Calculated properties

## NbCrSi [P-62m], (10-10) surface, 22.8 Å film
r2SCAN meta-GGA results
remark: doubtful
surface energy: 2.57 J m-2

## Al₃NiSc₃Si₂(101̄0) surface [P6̄2m], 17.0 Å slab
HISS results
remark: doubtful: it includes the strain energy of another functional's geometry
surface energy: 1.42 J m-2

## AsLaNRu(100) surface [P4/nmm], 4.0 Å slab
PET-OMat-S (machine-learned potential) results
surface energy: 0.99 J m-2

## O₈SrV₃(110) surface [C2/m], 4.7 Å slab
r2SCAN meta-GGA results
surface energy: 0.46 J m-2

## InPd₃(100) surface [Pmmn], 9.2 Å slab
DFT (PBEsol) results
surface energy: 1.41 J m-2

## AsMoNi(101̄0) surface [P6̄2m], 5.2 Å slab
PET-OMat-S (machine-learned potential) results
surface energy: 1.58 J m-2

## Ca₂CdSb₂(110) surface [Pnma], 7.7 Å slab
AM05 results
remark: doubtful: it includes the strain energy of another functional's geometry
surface energy: 0.80 J m-2

## Ge₃SSeTe(010) surface [Cm], 4.0 Å slab
DFT-LDA results
remark: doubtful: it includes the strain energy of another functional's geometry
surface energy: 0.36 J m-2